Calculated properties

compound	space group	case	functional	remark	result
Br/Si(100)-(2×1) with Br-Si-Si-Br dimers	-	etch step (*Si)2(*SiBr)SiBr + Cl2(g) → (*Si)2SiBrCl + *SiBrCl (Cl2 breaking the Si-Si dimer bond), A$_{cell}$ = 1.18 nm²	rev-vdW-DF2//r2SCAN+rVV10	r2SCAN+rVV10 missed its lab check on barriers; a lower path may exist	activation barrier (from the adsorbed state) 0.78 eV; transition-state energy (relative to the separated reactants) 0.57 eV; reverse barrier 1.53 eV; overall barrier (largest rise from any state to a later one) 0.78 eV
InMe3 adsorbed on β-Si3N4(0001) with 6.0 Si-H and 6.0 NH per nm²	-	intact molecule, surface coverage 0.67 nm^-2	r2SCAN+rVV10	-	deformation energy of the surface 0.09 eV; deformation energy of the adsorbate 0.11 eV; interaction energy of the deformed adsorbate and surface -1.05 eV; nonlocal dispersion term of the adsorption energy -0.37 eV
a-In–Ga–Zn–O with cation ratio In:Ga:Zn = 2:1:2	-	Zn atom (bonded to 4 O; to 5 O without the defect; 2.20 Å from the defect) at an O vacancy with one H 2.9 Å away (charge -1; as H on metal; the missing O was bonded to 2 Ga and 1 Zn; the metals nearest to the vacant site are In at 2.1 Å, In at 2.1 Å, Zn at 2.2 Å, Zn at 3.3 Å and Ga at 3.4 Å)	LAK on r2SCAN geometries	such values missed their lab check; a learned potential made the glass; it may ionize in a larger cell; metals trap two of the electrons, and in HSE06 such forms are almost never as stable as charge +1; includes a lasting rearrangement of the glass	quadrupole coupling C_Q of ⁶⁷Zn -28.6 MHz
In-O bond breaking by acid hydrolysis (H$_{3}$O⁺, aqueous) in the InF$_{2}$(H$_{2}$O)-OIn(OH)$_{2}$(H$_{2}$O) cluster model of In$_{2}$O$_{3}$	-	with 3 extra water molecules treated explicitly, 1 mol L⁻¹ etchant, via hydrolysis	PBE0-D3(BJ)/SMD//B3LYP-D4	this method missed its lab check; the metal has fewer neighbors than in many solids, so may react far more easily than its film; the metal may hold too few waters; ωB97M-V's barriers on metals are below measured ones; forms with a further bridge, which can be much lower, were left out	Gibbs energy barrier at 25 °C (largest rise from the reactants or any minimum reached first) 41.8 kJ/mol
cubic gallium monoarsenide	-	As–vacancy defect pair (As$_{Ga}$–Va$_{Ga}$), charge 0, spin 1/2, about C1 symmetry, nucleus: As with 4 Ga at 2.45 to 2.48 Å, 4.05 Å from the atom with the most spin	r2SCAN on HSE06 geometries	probably depends on the cell's size	quadrupole coupling eQVzz/h of ⁷⁵As 12.4 MHz; net spin on the atom (in its Voronoi cell) 0.048 electrons
H transfer from adsorbed CH$_{2}$CHCH to the Ni/Si-terminated NiSi(010) surface (unit cell with b < a < c) to give CHCHCH* and H*	-	-	harmonic transition-state theory on RPBE//rev-vdW-DF2	-	log10 of the forward rate constant in s⁻¹ (200 °C) 4.6; log10 of the forward rate constant in s⁻¹ (300 °C) 6.2; log10 of the forward rate constant in s⁻¹ (400 °C) 7.4; log10 of the backward rate constant in s⁻¹ (300 °C, per site at unit coverages) 6.5
amorphous In-Ga-Zn oxide (In:Ga:Zn = 1:3:2)	-	Zn atom (bonded to 5 O; to 4 O without the defect; 3.65 Å from the defect) at interstitial H (charge -1; as a hydroxyl; nearest metals Ga at 2.3 Å, Zn at 2.4 Å, Zn at 2.7 Å, In at 2.8 Å and Ga at 2.8 Å)	r2SCAN	such values missed their lab check; a learned potential made the glass; metals trap two of the electrons, and in HSE06 such forms are almost never as stable as charge +1; includes a lasting rearrangement of the glass	quadrupole coupling C_Q of ⁶⁷Zn -25.7 MHz; field-gradient asymmetry η 0.71
rutile TiO2	P42/mnm	Ru on Ti's site, charge +2, spin 1, about C2 symmetry, nucleus: Ti with 6 O at 1.83 to 2.12 Å, 3.04 Å from the atom with the most spin, mean of 2 alike	DD-PBE0 on HSE06 geometries	-	net spin on the atom (in its Voronoi cell) 0.008 electrons
clean Ag(111) single-crystal surface	-	ordered monolayer of the carboxylic acid C11H5F17O2 (R-COOH → RCOO* + ½ H2, R = 1H,1H,2H,2H-perfluorodecyl), molecules packed at 3.47 per nm², 1 to a cell	r2SCAN+rVV10 on rev-vdW-DF2 geometries	not checked against measurements	reaction energy per molecule (from the uncoated surface and the gas, negative if favourable) -1.33 eV; work function of the uncoated surface 4.51 eV
amorphous gallium-zinc oxide (5:1 Ga:Zn)	-	Ga atom (neighbours O at 1.83, 1.94, 1.98 and 2.20 Å; H at 1.55 Å; nearest metal Ga at 3.00 Å; 1.55 Å from the defect) at interstitial H (charge -1; as H on metal; nearest metals Ga at 1.5 Å, Ga at 2.4 Å, Ga at 2.6 Å, Ga at 3.0 Å and Ga at 3.1 Å)	HSE06 on r2SCAN geometries	such values missed their lab check; a learned potential made the glass; usually not the lowest form at this charge	quadrupole coupling C_Q of ⁷¹Ga -24.1 MHz; field-gradient asymmetry η 0.77
the gas-phase dissociative ionization e⁻ + Sn(OEt)4 → Sn(OEt)3 + OEt⁺ (rearranged) + 2 e⁻	-	-	PBE0-D3(BJ)//ωB97X-D3(BJ)	not checked against measurements	thermochemical threshold energy at 0 K 9.35 eV
H/Ge(100)-(2×1) (1 ML, one H per dimer atom)	-	reacted RuO4 (split into GeHO3Ru (with GeH from the slab, on Ge) and O (on Ge)), surface coverage 0.78 nm⁻²	r2SCAN on r2SCAN+rVV10 geometries	other products may be lower	shift of the vacuum level by the adsorbate (relative to the adsorbate-free surface) 0.30 eV
tungsten(IV) selenide (WSe$_{2}$)	-	recoiling Se atom, 2H phase, W coordination 3, 150 atoms, 0 K, r2SCAN+rVV10 a and c, recoil ~3° from the direction opposite one bond, 98° from the nearest bond, polar angle 133° from c, impact parameter 2.3 Å relative to the Se atom 3.0 Å ahead, one trajectory, recoil energy 10.9 eV	r2SCAN	not checked against measurements	potential energy over the perfect crystal's (at the trajectory's highest frame) 9.54 eV
rutile germanium(IV) oxide	P4$_{2}$/mnm	Ge-site As (As$_{Ge}$), total spin moment of 1 μB in the 0 charge state and 0 μB in the -1 charge state	HISS	one charge is never the lowest (negative U); such values missed their lab check	vertical photoionization energy (electron release from charge -1) 2.33 eV; vertical emission energy if radiative (hole capture at charge -1) 2.71 eV
the gas-phase reaction Ga(GeH3)Cl2 → GaCl2 + GeH3	-	-	a collision-limit estimate on r2SCAN-D4//PBE0-D3(BJ)	not checked against measurements	log10 of an upper bound on the high-pressure rate constant in s⁻¹ (400 °C) -2.4
a-In–Ga–Zn–O with cation ratio In:Ga:Zn = 5:1:6	-	O atom (bonded to 1 In and 3 Zn; 3.33 Å from the defect) at an O vacancy with one H 3.3 Å away (charge -1; as H on metal; the missing O was bonded to 2 In and 2 Zn; the metals nearest to the vacant site are In at 1.6 Å, Zn at 1.8 Å, Zn at 2.0 Å, Zn at 2.3 Å and Zn at 3.6 Å)	HSE06 on r2SCAN geometries	such values missed their lab check; a learned potential made the glass; it may ionize in a larger cell; metals trap two of the electrons, and in HSE06 such forms are almost never as stable as charge +1	quadrupole coupling C_Q of ¹⁷O -2.73 MHz